DFT results

Within r²SCAN, Rh2Zn2Si (space group #127) is found to have an interband ε2 (0.5 eV) of 20, an interband ε2 (0.75 eV) of 14, an interband ε2 (1 eV) of 10, an interband ε2 (1.25 eV) of 5.2, an interband ε2 (1.5 eV) of 5.1 and an interband ε2 (2 eV) of 13. Within r²SCAN, Pd14PtIn (space group #38) is found to have a mean Bader basin volume (Pd) of 15.2 Å³, a mean Bader basin volume (Pt) of 17.5 Å³ and a mean Bader basin volume (In) of 13.6 Å³. CuSi2P3 (space group Cc) was studied in r²SCAN, where its elastic constant (C44) equals 56.8 GPa, its elastic constant (C55) equals 57.0 GPa, its elastic constant (C66) equals 73.6 GPa, its elastic constant (C15) equals 16.1 GPa, its elastic constant (C25) equals -17.7 GPa and its elastic constant (C35) equals -0.8 GPa. Within r2SCAN+rVV10, KSmIn2I6 (space group R3) is found to have a mean electron mass of 2.60 m_e. Within r2SCAN+rVV10, PbPaUS6 (space group #163) is found to have an energy above hull of 63 meV/atom, a cohesive energy of 5.22 eV/atom, a density of 5.85 g/cm³ and a formation energy with spin-orbit coupling of -1.380 eV/atom. Within r²SCAN, Na2BeGeSe4 (space group #82) is found to have a nearest neighbours (Be–Se) of 2.24 Å, a nearest neighbours (Ge–Se) of 2.37 Å and a nearest neighbours (Na–Se) of 2.88 Å. TiMn2Pt8 (space group #12) was studied in r²SCAN, where its net moment equals 0.00 μB/atom. Within r²SCAN, NbAl5 (space group #182) is found to have a volume of 16.0 Å³/atom. Within r²SCAN, Mg4In (space group I4/m) is found to have a colour CIELAB (L*) of 95, a colour CIELAB (a*) of 0.00, a colour CIELAB (b*) of 0.00 and a colour CIELAB (C*) of 0.00. Within r2SCAN+rVV10, V3S2 (space group #139) is found to have a net moment of 0.00 μB/atom. MgNb2Ir3Sb3 (space group #9) was studied in r²SCAN, where its energy above hull equals 0.0 meV/atom, its cohesive energy equals 5.53 eV/atom, its density equals 10.63 g/cm³ and its formation energy with spin-orbit coupling equals -0.674 eV/atom. Zr3FeAl3Ge2 (space group #189) was studied in r²SCAN, where its electrons per atom (filled shells, Zr 4d) equals 3.2, its band centre from the Fermi level (filled shells, Zr 4d) equals -2.52 eV, its electrons per atom (filled shells, Fe 3d) equals 7.0, its band centre from the Fermi level (filled shells, Fe 3d) equals -1.90 eV, its electrons per atom (filled shells, Al 3p) equals 2.2 and its band centre from the Fermi level (filled shells, Al 3p) equals -3.90 eV. WFeRh2 (space group #139) was studied in r²SCAN, where its interband ε2 (0.5 eV) equals 27, its interband ε2 (0.75 eV) equals 18, its interband ε2 (1 eV) equals 24, its interband ε2 (1.25 eV) equals 31, its interband ε2 (1.5 eV) equals 33 and its interband ε2 (2 eV) equals 39. Na2LaBiS4 (space group #10) was studied in r2SCAN shifted to the HSE06 gap with spin–orbit coupling, where its calculated onset above band gap equals 0.30 eV, its onset of direct absorption at 10 per μm equals 2.75 eV, its direct absorption at 589 nm equals 0.00 per μm and its efficiency of an ideal solar cell 0.5 μm thick by direct absorption equals 11.8 %. Within r²SCAN, BaPd8P4 (space group #87) is found to have an absorption of a small sphere in water (400 to 700 nm) of 26 μm²/μm³ and an absorption of a small sphere in water (700 to 1350 nm) of 5.2 μm²/μm³. Within r²SCAN, Ti2MnRh3 (space group Cmmm) is found to have a volume of 14.5 Å³/atom. Within r²SCAN, NbNi6Te2 (space group #107) is found to have a mean Bader charge (Nb) of 1.29 e, a mean Bader charge (Ni) of -0.18 e and a mean Bader charge (Te) of -0.10 e. Within r2SCAN+rVV10, Ba3CeTiS6 (space group #167) is found to have a volume of 26.3 Å³/atom. Ni2InSn2 (space group #59) was studied in r²SCAN, where its volume equals 18.0 Å³/atom. Mg3Al2 (space group #213) was studied in r²SCAN, where its mean Bader basin volume (Mg) equals 8.9 Å³ and its mean Bader basin volume (Al) equals 36.0 Å³. Sc2VGaN (space group P4/mmm) was studied in r²SCAN, where its unscreened plasma energy of free electrons equals 2.55 eV, its least unscreened plasma energy over polarisations equals 2.42 eV, its lowest plasmon equals 14.80 eV, its sunlight absorbed by an opaque piece equals 51 %, its daylight through a 10 nm film equals 20 % and its width of hyperbolic range equals 0.00 eV. Within r²SCAN, Zr2Co2Ir2ZnAl (space group #115) is found to have a resistivity times mean free path along worst axis of 19.4 ×10⁻¹⁶ Ω m². KTl2AgF8 (space group #47) was studied in HSE06, where its calculated band gap equals 1.76 eV. Rb3Tl3As2 (space group #63) was studied in r2SCAN+rVV10, where its interband ε2 (3 eV) equals 11 and its interband ε2 (5 eV) equals 4.2.